{"formula": "wurtzite AlN co-doped with B (4.17% of cation sites) and La (4.17% of cation sites)", "case": "σ = 0, single SQS configuration, Al44B2La2N48", "xc": "r²SCAN+rVV10", "ρ [g/cm3]": 3.550, "effective polar phonon frequency (⊥ c) [cm⁻¹]": 615, "effective polar phonon frequency along the c axis [cm⁻¹]": 566}
{"formula": "free pair of neutral potassium and titanium atoms", "case": "lowest state found, referenced to the free atoms", "xc": "scalar-relativistic Hartree-Fock", "remark": "not checked against measurements", "pair potential V(r) at r = 1.8 Å [eV]": 6.826, "pair potential V(r) at r = 2 Å [eV]": 4.144, "pair potential V(r) at r = 2.2 Å [eV]": 2.801, "pair potential V(r) at r = 2.4 Å [eV]": 2.063, "pair potential V(r) at r = 2.6 Å [eV]": 1.602, "pair potential V(r) at r = 2.8 Å [eV]": 1.145}
{"formula": "bare TiSi2 (C54) (001)", "case": "reaction Mo(NtBu)2(NMe2)2 → Mo(NtBu)(NMe2)2* + NtBu* (Mo(NtBu)2(NMe2)2 = bis(tert-butylimido)bis(dimethylamido)molybdenum), 1.57 nm² supercell", "xc": "r²SCAN+rVV10", "remark": "not checked against measurements; other bonds change too; the slab has a lower form", "reaction energy with the products still adsorbed and the surface annealed, referenced to the separated reactants [eV]": -4.69}
{"formula": "Si(100)-(2×1), with one OH and one H on each dimer, and every OH on the same side of the row", "case": "Hf atom (bonded to 4 Cl, and to 2 O of the surface) of intact adsorbed HfCl4, coverage 0.85 per nm²", "xc": "r²SCAN+rVV10", "smallest bonded Hf–Cl distance [Å]": 2.33, "longest Hf–Cl bond [Å]": 2.41, "shortest Hf(adsorbate)–O(surface) bond length [Å]": 2.37, "maximum bond length r_max(Hf–O_surf) [Å]": 2.38, "vertical distance above the highest heavy atom of the adsorbate-free surface [Å]": 1.6}
{"formula": "gaseous AlOCl", "case": "name: chlorooxoaluminium", "xc": "ωB97X-D3(BJ)", "Al-O internuclear distance [Å]": 1.590, "Al-Cl internuclear distance [Å]": 2.054, "bond angle ∠(Cl–Al–O) [degrees]": 180}
{"formula": "the reaction SiF(CH3)3* → SiF(CH3)2* + CH3* on Mo(110)", "xc": "harmonic transition-state theory on r²SCAN+rVV10//rev-vdW-DF2", "remark": "the same calculation in rev-vdW-DF2 missed its lab check on barriers; a lower path, on which other bonds change too, may exist", "log10 of the forward rate constant in s⁻¹ at 200 °C": -3.2, "log10 of the forward rate constant in s⁻¹ at 300 °C": -0.5, "log10 of the forward rate constant in s⁻¹ at 400 °C": 1.3, "log10 of the reverse rate constant in s⁻¹ at 300 °C, per site at unit coverages": -9.6, "log10 of the reactive sticking probability at 300 °C": -10.7}
{"formula": "the reaction CHCHCHC* → CHCHC* + CH* on Al-terminated θ-CuAl2(001)", "xc": "optB88-vdW//rev-vdW-DF2", "remark": "the same calculation in rev-vdW-DF2 missed its lab check", "reaction barrier measured from the adsorbed reactant [eV]": 1.12}
{"formula": "oxygen interstitial (O_i) in low-density amorphous InGaZnO4, density 5.53 g/cc", "case": "at a site where it rests at charge 0 as a peroxide ion, with O bonded to Ga at 1.86 Å, and O bonded to Zn at 2.12 Å, Zn at 2.14 Å, In at 2.22 Å, Fermi level at the conduction band minimum, against ½O2", "xc": "DD-PBE0", "remark": "a learned potential made the glass; not checked against measurements, and a related check on crystals missed; one site in one model", "E_form, charge state 0 [eV]": 0.70, "E_form, charge state -2 [eV]": -1.55}
{"formula": "a-SiO2/a-InGaZnO4 stack", "case": "Zn atom (bonded to 5 O at 1.96 to 2.28 Å; 0.3 Å into the amorphous InGaZnO4 from the interface) in a stack", "xc": "r²SCAN ΔSCF on HSE06 geometries", "remark": "atoms' shifts narrowly missed their lab check; one small model of the interface", "Zn 2p core-level shift with respect to the mean binding energy in the a-InGaZnO4 interior [eV]": -0.02}
{"formula": "chlorinated m-HfO2(-111) with 2.3 terminal and 6.9 bridging Cl per nm²", "case": "etch step *HfCl3 + *O + HF(g) + HF(g) → *HfCl3-F + *O-H + HF(g) (HF splitting its H-F bond over HfCl3 and O, with a second HF as the proton's relay), 1.31 nm² surface cell", "xc": "transition-state theory on r²SCAN+rVV10", "remark": "not checked against measurements; includes the strain of a crowded layer", "log10 of the first-order rate constant in s⁻¹ for reaction of the adsorbed reactant at 25 °C": -4.8, "log10 of the first-order rate constant in s⁻¹ for reaction of the adsorbed reactant at 250 °C": 1.7, "log10 of the first-order rate constant in s⁻¹ for reaction of the adsorbed reactant at 600 °C": 5.2}
{"formula": "fcc Ir(100) with 7.6 N atoms per nm², deposited at random and annealed", "case": "mean of 2 samples, 118 Å² surface cell", "xc": "PBEsol + Boltzmann transport", "remark": "the same calculation in r2SCAN missed its lab check", "diffuse scattering fraction 1 - p (0 for specular scattering)": 0.858, "thickness-normalised excess resistivity Δρ·d for one surface of a thick film [μΩ cm nm]": 6.30}
{"formula": "amorphous In-Zn oxide (In:Zn = 5:1)", "case": "In atom (neighbours O at 2.01, 2.14, 2.19 and 2.25 Å; H at 1.83 Å; nearest metal In at 3.22 Å; 1.83 Å from the defect) at an O vacancy holding one H (charge +1; as H on metal; the missing O was bonded to 3 In and 1 Zn; nearest metals In at 2.0 Å, Zn at 2.5 Å, In at 2.6 Å, In at 2.8 Å and In at 3.0 Å)", "xc": "LAK on r²SCAN geometries", "remark": "such values missed their lab check, which had only other elements; a learned potential made the glass; the sign means little, as η is near 1", "¹¹⁵In nuclear quadrupole coupling constant (C_Q) [MHz]": 192, "quadrupolar asymmetry": 0.95}
{"formula": "2H-WSe2", "sg": "P63/mmc", "case": "interstitial Co", "xc": "r²SCAN+rVV10 with HSE06 band edges", "remark": "a lower state may be missing; less sure for a partly filled d or f shell; a charge may not be stable", "(+1/0) donor level above the valence band [eV]": 0.79, "(+1/0) donor level below the conduction band [eV]": 0.71, "(0/-1) acceptor level above the valence band [eV]": 0.95, "(0/-1) acceptor level below the conduction band [eV]": 0.55}
{"formula": "dried amorphous SiO2 surface with strained, exposed Si and a free OH density of 1.4 nm⁻²", "case": "Si atom (bonded to 3 C and N) of intact adsorbed SiMe3(NEt2), surface coverage 0.69 nm⁻²", "xc": "PBEsol ΔSCF on r²SCAN+rVV10 geometries", "remark": "its lab check passed, but had no case like this; one small patch, and a learned potential made the glass; the surface is metastable, as it has a lower form", "Si 2p3/2 core-electron binding energy (CEBE) from the adsorbate-free substrate's vacuum level on a scale anchored to one measured line [eV]": 107.15, "ΔE_B(Si 2p3/2) relative to the substrate line [eV]": -1.42}
{"formula": "cubic GaAs (gallium arsenide)", "sg": "F-43m", "case": "CTB on (111), rotation-type twin, free-carrier density 10×10²⁰ e⁻/cm³", "xc": "LDA on r²SCAN geometries", "remark": "not checked against measurements", "fault energy per unit area [mJ/m²]": 14.6}
{"formula": "orthorhombic Lu7Te", "sg": "Cmcm", "case": "r2SCAN-optimized geometry with lattice parameters a < b < c", "xc": "PBEsol + Boltzmann transport with a constant mean free path", "remark": "the same calculation in r2SCAN missed its lab check; a lower, magnetic state may exist; so anisotropic that a polycrystal's value can lie far from the mean", "effective carrier density derived from the magnitude of the averaged Hall coefficient at 295 K [×10²² cm⁻³]": 0.623, "Hall mobility at 295 K normalized to a 1 nm mean free path [cm²/(V s)]": 3.63}
{"formula": "vacancy-compensated Dy-doped Pca2₁ HfO2, Dy on 12.5% of cation sites and vacancies on 3.12% of O sites", "case": "fully relaxed, one Hf28Dy4O62 SQS, uniform shift-across (SA) switching path through Pbcm, O passing through the cation planes", "xc": "r²SCAN+rVV10", "remark": "this method missed its lab check; real films switch at far lower fields", "forward intrinsic coercive field (maximum-slope estimate from the switching path) [MV/cm]": 21.9, "theoretical intrinsic coercivity from the steepest slope of the polarization-reversal path, backward [MV/cm]": 30.1}
{"formula": "hexagonal TaSi2 (tantalum disilicide)", "sg": "P6222", "case": "Zn diffusing by the vacancy mechanism, substituting for Si, as a complex with a vacant Si site", "xc": "optB86b-vdW on r²SCAN geometries", "remark": "not checked against measurements", "impurity–vacancy binding energy (positive if attractive) [eV]": -0.07}
{"formula": "an adlayer of CH3 on Si/Ti-terminated Ti5Si3(0001)", "case": "1.44 nm² cell", "xc": "rev-vdW-DF2", "remark": "not checked against measurements; the surface itself rearranges; at best metastable in rev-vdW-DF2; the program warned about an electronic state", "integral adsorption energy per adsorbate at 12.5 nm⁻² (negative if bound) [eV]": -1.43}
{"formula": "amorphous Ga-Zn oxide (Ga:Zn = 1:5)", "case": "O atom (neighbours Ga at 1.80 Å (which has 3 O), Zn at 1.94 Å (4 O), Zn at 2.00 Å (5 O); 3.05 Å from the defect) at an O vacancy (charge +1; the missing O was bonded to 2 Ga and 1 Zn; nearest metals Ga at 1.4 Å, Ga at 1.7 Å, Zn at 2.6 Å, Zn at 3.1 Å and Zn at 3.2 Å)", "xc": "r2SCAN meta-GGA", "remark": "a learned potential made the glass; the structure isn't a minimum in HSE06; this form is never the stable one in HSE06", "spin-up minus spin-down s-electron count in the atomic PAW sphere [electrons]": 0.002, "p-projected spin density integrated over the atomic PAW sphere [electrons]": 0.064}
{"formula": "gaseous BHEt2", "case": "name: diethylborane", "xc": "ωB97M-V without VV10//ωB97X-D3(BJ)", "remark": "not checked against measurements", "electronic contribution to the mean static polarizability [Å3]": 9.89}
{"formula": "SiC on the (211) surface of rhodium", "xc": "rev-vdW-DF2", "q_ads (Bader) [e]": 0.18, "work-function difference between the surface with and without the adsorbate, one adsorbate per 1.07 nm² [eV]": 0.02, "maximum harmonic vibrational wavenumber of the adsorbate [cm⁻¹]": 588}
{"formula": "cubic W (tungsten)", "sg": "Im-3m", "case": "unsupported 0.48-nm-thick nanosheet with (100) faces, made, 3-atomic-layer-thick film", "xc": "PBEsol on rescaled r²SCAN geometries", "remark": "functionals differ widely on its moments", "maximum magnetic moment per atomic site [μB]": 0.09, "lowest site magnetic moment (largest moment taken as positive) [μB]": -0.01, "net total of the atom-resolved magnetic moments (3-atom cell) [μB]": 0.17}
{"formula": "alpha-Al2O3", "sg": "R-3c", "case": "F on O's site next to a vacancy of Al, charge -1, spin 1/2, about C1 symmetry, nucleus: Al with 6 O at 1.82 to 2.01 Å, 1.87 Å from the atom with the most spin", "xc": "r²SCAN on HSE06 geometries", "quadrupole coupling constant C_Q(²⁷Al) [MHz]": -2.02, "spin density integrated over the atom's Voronoi cell [electrons]": -0.005}
{"formula": "H2O + SiH2(OH)(SiH3) reaction yielding SiH2(OH)2 + SiH4 in water", "case": "1 molar in pure water, molecules treated as undissociated, explicit solvent omitted", "xc": "ωB97M-V/SMD//B3LYP-D4", "remark": "checked against only a few measurements", "ΔG_rxn at 25 °C [kJ/mol]": -119.4, "E_el(products) − E_el(reactants) [kJ/mol]": -106.0}
{"formula": "CoSi2", "sg": "Fm-3m", "case": "Al on Co's site", "xc": "LAK + defect scattering theory", "remark": "not checked against measurements", "dilute-limit defect resistivity per at.% [μΩ cm per at.%]": 5.03}
{"formula": "Ti(CH2) on Al-terminated γ-TiAl(110)", "xc": "RPBE//rev-vdW-DF2", "remark": "the same calculation in rev-vdW-DF2 missed its lab check", "formation energy relative to Ti(s), CH4(g) and H2(g) [eV]": 1.10}
{"formula": "the gas-phase reaction TiI3 → TiI2 + I", "xc": "a collision-limit estimate on PBE0-D3(BJ)", "remark": "not checked against measurements", "log10 of the upper-bound first-order rate constant (s⁻¹) in the high-pressure limit at 200 °C": -14.3, "log10 of the upper-bound first-order rate constant (s⁻¹) in the high-pressure limit at 300 °C": -9.0, "log10 of the upper-bound first-order rate constant (s⁻¹) in the high-pressure limit at 400 °C": -5.2}
{"formula": "wurtzite AlN with 16.7% Sc on the cation sublattice", "case": "(0001) film, +2% epitaxial strain, one Al40Sc8N48 SQS supercell", "xc": "DFT-LDA", "remark": "not checked against measurements", "lattice constant a [Å]": 3.226, "unit-cell edge c [Å]": 4.847}
{"formula": "a single Gd adatom on Ag(111)", "xc": "RPBE", "remark": "the same calculation in r2SCAN+rVV10 missed its lab check on barriers", "minimum activation energy for surface diffusion by hopping [eV]": 0.009}
{"formula": "the gas-phase dissociative electron attachment e⁻ + EtC≡CEt → CH3CH2CCCH2 + CH3⁻", "case": "parent molecule: 3-hexyne", "xc": "r²SCAN-D4//ωB97X-D3(BJ)", "remark": "not checked against measurements", "0 K thermochemical limit for the reaction [eV]": 2.93}
{"formula": "aqueous cleavage of the Si-C bond of Si(OH)3-CH2Cl (a cluster model of a low-k film, as made or after a plasma) by F⁻", "case": "3 additional explicit water molecules, 1 M etchant, associative mechanism", "xc": "PBE0-D3(BJ)/SMD//B3LYP-D4", "remark": "this method missed its lab check; the change with temperature is unreliable", "lg(k/s⁻¹) per bond from Eyring theory at 80 °C and c(etchant) = 1 mol/L": -7.4}